r²SCAN run on Zr3ScC2 (P-3m1) finished: mean interband ε2 from 800 to 2500 nm = 30
r²SCAN run on Al2Cu4HfSr (P-6m2) finished: mean interband ε2 from 800 to 2500 nm = 29
r²SCAN run on PtNi2Co (P4/mmm) finished: mean interband ε2 from 800 to 2500 nm = 36
r²SCAN run on NiRhIr (Imm2) finished: mean interband ε2 from 800 to 2500 nm = 106
r²SCAN run on Sc4Al3Ge (Pmm2) finished: mean interband ε2 from 800 to 2500 nm = 26
r²SCAN run on Pt3Co (P-6m2) finished: mean interband ε2 from 800 to 2500 nm = 49
r²SCAN run on Cr2Ti3Si3 (P63/mcm) finished: mean interband ε2 from 800 to 2500 nm = 33
r²SCAN run on Ca3Ge5 (Cmcm) finished: mean interband ε2 from 800 to 2500 nm = 24